DFT results

Within r2SCAN meta-GGA, tetragonal Pd-Ag compound Pd3Ag in No. 139 is found to have a plasma frequency of 4.77 eV, a rms Fermi velocity of 3.63 ×10⁵ m/s, a resistivity times mean free path of 10.8 ×10⁻¹⁶ Ω m², a lowest plasma frequency of 4.21 eV, a highest plasma frequency of 5.03 eV and a resistivity times mean free path along best axis of 10.0 ×10⁻¹⁶ Ω m².

CuInTiSe2S in Cmcm was studied in r2SCAN meta-GGA, where its plasma frequency equals 0.51 eV, its rms Fermi velocity equals 2.28 ×10⁵ m/s, its resistivity times mean free path equals 463 ×10⁻¹⁶ Ω m², its lowest plasma frequency equals 0.48 eV, its highest plasma frequency equals 0.55 eV and its resistivity times mean free path along best axis equals 411 ×10⁻¹⁶ Ω m².

Within r2SCAN+rVV10, tetragonal lanthanum cobalt indium telluride LaCoIn2Te in No. 123 is found to have a plasma frequency of 2.50 eV, a rms Fermi velocity of 5.61 ×10⁵ m/s, a resistivity times mean free path of 45.7 ×10⁻¹⁶ Ω m², a lowest plasma frequency of 2.22 eV, a highest plasma frequency of 2.62 eV and a resistivity times mean free path along best axis of 42.7 ×10⁻¹⁶ Ω m².

monoclinic Sr-Mg-Cu compound SrMg9Cu3 in No. 12 was studied in r2SCAN meta-GGA, where its plasma frequency equals 4.79 eV, its rms Fermi velocity equals 6.15 ×10⁵ m/s, its resistivity times mean free path equals 14.5 ×10⁻¹⁶ Ω m², its lowest plasma frequency equals 4.44 eV, its highest plasma frequency equals 5.13 eV and its resistivity times mean free path along best axis equals 13.2 ×10⁻¹⁶ Ω m².

monoclinic Fe-Ni compound FeNi in No. 12 was studied in r2SCAN meta-GGA, where its plasma frequency equals 6.49 eV, its rms Fermi velocity equals 4.93 ×10⁵ m/s, its resistivity times mean free path equals 7.76 ×10⁻¹⁶ Ω m², its lowest plasma frequency equals 6.01 eV, its highest plasma frequency equals 7.08 eV and its resistivity times mean free path along best axis equals 5.87 ×10⁻¹⁶ Ω m².

rhombohedral europium silver antimonide EuAg4Sb2 in No. 166 was studied in r2SCAN meta-GGA, where its plasma frequency equals 2.79 eV, its rms Fermi velocity equals 5.42 ×10⁵ m/s, its resistivity times mean free path equals 37.0 ×10⁻¹⁶ Ω m², its lowest plasma frequency equals 2.71 eV, its highest plasma frequency equals 2.96 eV and its resistivity times mean free path along best axis equals 35.4 ×10⁻¹⁶ Ω m².

Within r2SCAN meta-GGA, hexagonal calcium lanthanum nickel silicide CaLaNi4Si2 in No. 187 is found to have a plasma frequency of 5.30 eV, a rms Fermi velocity of 5.95 ×10⁵ m/s, a resistivity times mean free path of 10.9 ×10⁻¹⁶ Ω m², a lowest plasma frequency of 1.89 eV, a highest plasma frequency of 6.35 eV and a resistivity times mean free path along best axis of 7.71 ×10⁻¹⁶ Ω m².

hexagonal Hf4C2SbAs in No. 187 was studied in r2SCAN meta-GGA, where its plasma frequency equals 3.81 eV, its rms Fermi velocity equals 4.01 ×10⁵ m/s, its resistivity times mean free path equals 15.0 ×10⁻¹⁶ Ω m², its lowest plasma frequency equals 1.98 eV, its highest plasma frequency equals 4.45 eV and its resistivity times mean free path along best axis equals 11.4 ×10⁻¹⁶ Ω m².

orthorhombic Eu-Ag compound EuAg2 in No. 74 was studied in r2SCAN meta-GGA, where its plasma frequency equals 3.92 eV, its rms Fermi velocity equals 5.70 ×10⁵ m/s, its resistivity times mean free path equals 19.5 ×10⁻¹⁶ Ω m², its lowest plasma frequency equals 3.59 eV, its highest plasma frequency equals 4.42 eV and its resistivity times mean free path along best axis equals 15.5 ×10⁻¹⁶ Ω m².

Within r2SCAN meta-GGA, ScHfRuIr in F-43m is found to have a plasma frequency of 2.80 eV, a rms Fermi velocity of 4.88 ×10⁵ m/s and a resistivity times mean free path of 34.2 ×10⁻¹⁶ Ω m².

hcp europium in No. 194 was studied in r2SCAN meta-GGA, where its plasma frequency equals 1.62 eV, its rms Fermi velocity equals 1.76 ×10⁵ m/s, its resistivity times mean free path equals 38.3 ×10⁻¹⁶ Ω m², its lowest plasma frequency equals 1.28 eV, its highest plasma frequency equals 1.76 eV and its resistivity times mean free path along best axis equals 35.3 ×10⁻¹⁶ Ω m².

Mg3MnNi2 in Fd-3m was studied in r2SCAN meta-GGA, where its plasma frequency equals 3.86 eV, its rms Fermi velocity equals 3.87 ×10⁵ m/s, its resistivity times mean free path equals 16.3 ×10⁻¹⁶ Ω m² and its spin polarisation of current equals 73 %.

orthorhombic calcium tin nitride Ca2SnN in No. 63 was studied in r2SCAN meta-GGA, where its plasma frequency equals 4.12 eV, its rms Fermi velocity equals 9.00 ×10⁵ m/s, its resistivity times mean free path equals 29.6 ×10⁻¹⁶ Ω m², its lowest plasma frequency equals 0.38 eV, its highest plasma frequency equals 6.49 eV and its resistivity times mean free path along best axis equals 13.1 ×10⁻¹⁶ Ω m².

tetragonal MoMn2GeN in No. 127 was studied in r2SCAN meta-GGA, where its plasma frequency equals 3.08 eV, its rms Fermi velocity equals 3.01 ×10⁵ m/s, its resistivity times mean free path equals 16.5 ×10⁻¹⁶ Ω m², its lowest plasma frequency equals 2.78 eV, its highest plasma frequency equals 3.23 eV and its resistivity times mean free path along best axis equals 15.4 ×10⁻¹⁶ Ω m².

YTi2Nb in P4/mmm was studied in r2SCAN meta-GGA, where its plasma frequency equals 3.13 eV, its rms Fermi velocity equals 2.63 ×10⁵ m/s, its resistivity times mean free path equals 13.9 ×10⁻¹⁶ Ω m², its lowest plasma frequency equals 2.98 eV, its highest plasma frequency equals 3.39 eV and its resistivity times mean free path along best axis equals 12.7 ×10⁻¹⁶ Ω m².

tetragonal cesium calcium ytterbium phosphide Cs2CaYbP2 in No. 115 was studied in r2SCAN+rVV10, where its plasma frequency equals 0.61 eV, its rms Fermi velocity equals 1.41 ×10⁵ m/s, its resistivity times mean free path equals 398 ×10⁻¹⁶ Ω m², its lowest plasma frequency equals 0.44 eV, its highest plasma frequency equals 0.68 eV and its resistivity times mean free path along best axis equals 331 ×10⁻¹⁶ Ω m².

Within r2SCAN meta-GGA, orthorhombic Y-Cu-Ga compound Y2Cu3Ga in No. 44 is found to have a plasma frequency of 4.53 eV, a rms Fermi velocity of 4.55 ×10⁵ m/s, a resistivity times mean free path of 11.6 ×10⁻¹⁶ Ω m², a lowest plasma frequency of 4.13 eV, a highest plasma frequency of 4.74 eV and a resistivity times mean free path along best axis of 10.3 ×10⁻¹⁶ Ω m².

Within r2SCAN meta-GGA, orthorhombic Ca-Ag-Zn compound Ca2Ag5Zn in No. 63 is found to have a plasma frequency of 4.39 eV, a rms Fermi velocity of 6.51 ×10⁵ m/s, a resistivity times mean free path of 18.1 ×10⁻¹⁶ Ω m², a lowest plasma frequency of 3.35 eV, a highest plasma frequency of 5.17 eV and a resistivity times mean free path along best axis of 13.5 ×10⁻¹⁶ Ω m².

orthorhombic Sc-Co-Rh compound Sc6Co5Rh in No. 65 was studied in r2SCAN meta-GGA, where its plasma frequency equals 3.23 eV, its rms Fermi velocity equals 4.92 ×10⁵ m/s, its resistivity times mean free path equals 24.2 ×10⁻¹⁶ Ω m², its lowest plasma frequency equals 3.19 eV, its highest plasma frequency equals 3.26 eV and its resistivity times mean free path along best axis equals 23.4 ×10⁻¹⁶ Ω m².

Within r2SCAN meta-GGA, cubic Mg-Ti-Ir compound Mg3TiIr2 in No. 227 is found to have a plasma frequency of 2.44 eV, a rms Fermi velocity of 3.09 ×10⁵ m/s and a resistivity times mean free path of 28.4 ×10⁻¹⁶ Ω m².

Within r2SCAN meta-GGA, ZrMn2Pt9 in P4/mmm is found to have a plasma frequency of 4.12 eV, a rms Fermi velocity of 3.71 ×10⁵ m/s, a resistivity times mean free path of 12.3 ×10⁻¹⁶ Ω m², a lowest plasma frequency of 3.60 eV, a highest plasma frequency of 4.35 eV and a resistivity times mean free path along best axis of 11.1 ×10⁻¹⁶ Ω m².

monoclinic calcium lanthanum scandium selenide Ca2LaScSe4 in No. 10 was studied in r2SCAN+rVV10, where its plasma frequency equals 3.59 eV, its rms Fermi velocity equals 5.09 ×10⁵ m/s, its resistivity times mean free path equals 20.6 ×10⁻¹⁶ Ω m², its lowest plasma frequency equals 2.99 eV, its highest plasma frequency equals 3.95 eV and its resistivity times mean free path along best axis equals 17.3 ×10⁻¹⁶ Ω m².

Within r2SCAN meta-GGA, orthorhombic Sr-Co-Al compound SrCoAl4 in No. 51 is found to have a plasma frequency of 3.59 eV, a rms Fermi velocity of 5.08 ×10⁵ m/s, a resistivity times mean free path of 20.5 ×10⁻¹⁶ Ω m², a lowest plasma frequency of 3.08 eV, a highest plasma frequency of 3.95 eV and a resistivity times mean free path along best axis of 17.4 ×10⁻¹⁶ Ω m².

orthorhombic Ba2Sb2As in No. 71 was studied in r2SCAN+rVV10, where its plasma frequency equals 3.96 eV, its rms Fermi velocity equals 7.06 ×10⁵ m/s, its resistivity times mean free path equals 24.6 ×10⁻¹⁶ Ω m², its lowest plasma frequency equals 0.59 eV, its highest plasma frequency equals 6.12 eV and its resistivity times mean free path along best axis equals 10.9 ×10⁻¹⁶ Ω m².

Within r2SCAN meta-GGA, tetragonal neodymium palladium silicide NdPd2Si2 in No. 139 is found to have a plasma frequency of 5.55 eV, a rms Fermi velocity of 7.08 ×10⁵ m/s, a resistivity times mean free path of 11.6 ×10⁻¹⁶ Ω m², a lowest plasma frequency of 4.79 eV, a highest plasma frequency of 6.83 eV and a resistivity times mean free path along best axis of 8.05 ×10⁻¹⁶ Ω m².

tetragonal Dy-Ti-Ga compound DyTi2Ga4 in No. 139 was studied in r2SCAN meta-GGA, where its plasma frequency equals 2.70 eV, its rms Fermi velocity equals 3.10 ×10⁵ m/s, its resistivity times mean free path equals 22.8 ×10⁻¹⁶ Ω m², its lowest plasma frequency equals 2.51 eV, its highest plasma frequency equals 3.04 eV and its resistivity times mean free path along best axis equals 19.3 ×10⁻¹⁶ Ω m².

Within r2SCAN meta-GGA, Rh2CuB in Cmcm is found to have a plasma frequency of 4.62 eV, a rms Fermi velocity of 3.74 ×10⁵ m/s, a resistivity times mean free path of 9.70 ×10⁻¹⁶ Ω m², a lowest plasma frequency of 3.43 eV, a highest plasma frequency of 5.53 eV and a resistivity times mean free path along best axis of 7.02 ×10⁻¹⁶ Ω m².

orthorhombic nickel iridium vanadium sulfide NiIrVS4 in No. 74 was studied in r2SCAN meta-GGA, where its plasma frequency equals 1.94 eV, its rms Fermi velocity equals 2.11 ×10⁵ m/s, its resistivity times mean free path equals 29.9 ×10⁻¹⁶ Ω m², its lowest plasma frequency equals 1.86 eV, its highest plasma frequency equals 2.04 eV and its resistivity times mean free path along best axis equals 28.5 ×10⁻¹⁶ Ω m².

Within r2SCAN+rVV10, La6Sb5Se in C2/m is found to have a plasma frequency of 2.59 eV, a rms Fermi velocity of 6.09 ×10⁵ m/s, a resistivity times mean free path of 45.3 ×10⁻¹⁶ Ω m², a lowest plasma frequency of 2.53 eV, a highest plasma frequency of 2.69 eV and a resistivity times mean free path along best axis of 41.9 ×10⁻¹⁶ Ω m².

Within r2SCAN meta-GGA, rhombohedral Y-Ta-Co compound YTa2Co9 in No. 166 is found to have a plasma frequency of 2.52 eV, a rms Fermi velocity of 1.72 ×10⁵ m/s, a resistivity times mean free path of 15.9 ×10⁻¹⁶ Ω m², a lowest plasma frequency of 2.41 eV, a highest plasma frequency of 2.58 eV and a resistivity times mean free path along best axis of 14.9 ×10⁻¹⁶ Ω m².

Within r2SCAN meta-GGA, CrPd5 in P-62m is found to have a plasma frequency of 4.26 eV, a rms Fermi velocity of 2.79 ×10⁵ m/s, a resistivity times mean free path of 8.96 ×10⁻¹⁶ Ω m², a lowest plasma frequency of 3.41 eV, a highest plasma frequency of 4.63 eV and a resistivity times mean free path along best axis of 7.60 ×10⁻¹⁶ Ω m².

Within r2SCAN meta-GGA, Ba2Au6GaBi in C2/m is found to have a plasma frequency of 3.63 eV, a rms Fermi velocity of 5.54 ×10⁵ m/s, a resistivity times mean free path of 23.1 ×10⁻¹⁶ Ω m², a lowest plasma frequency of 2.30 eV, a highest plasma frequency of 4.69 eV and a resistivity times mean free path along best axis of 15.0 ×10⁻¹⁶ Ω m².